Within DFT (r2SCAN), Ba₂KNb₂O₉Ru [P6₃/mmc] is found to have a density of 6.17 g/cm³, an energy above competing phases of 3 meV/atom, a cohesive energy of 6.03 eV/atom and a states at Fermi level of 0.07 per eV per atom.

LaCoGeO5 [P212121] (no spin) was studied in r²SCAN+U+rVV10, where its density equals 6.58 g/cm³.

Within hybrid DFT (HSE06), Ir₂O₆W [P4₂/mnm] is found to have a theoretical least direct gap of 0.74 eV, a theoretical band gap with spin-orbit coupling of 0.53 eV, a density of 11.29 g/cm³ and an energy above competing phases of 88 meV/atom.

Within r²SCAN+rVV10, CoSb₂Te₅ [P1] is found to have a density of 6.56 g/cm³, an energy above competing phases of 28 meV/atom, a cohesive energy of 3.01 eV/atom and a states at Fermi level of 0.25 per eV per atom.

Within r²SCAN+rVV10, CrGaMoTe₄ [P3m1] is found to have a density of 6.62 g/cm³, an energy above competing phases of 73 meV/atom, a cohesive energy of 3.57 eV/atom and a states at Fermi level of 0.26 per eV per atom.

AgAlTi2O6 [C2/m] was studied in DFT (r2SCAN), where its density equals 4.99 g/cm³, its energy above competing phases equals 46 meV/atom, its cohesive energy equals 6.11 eV/atom and its states at Fermi level equals 0.15 per eV per atom.

Within DFT (r2SCAN), LaPd6Si3 [P21/m] is found to have a volume of 16.8 Å³ per atom.

MnP-type IrSi [Pnma] was studied in DFT (r2SCAN), where its bulk modulus equals 228 GPa.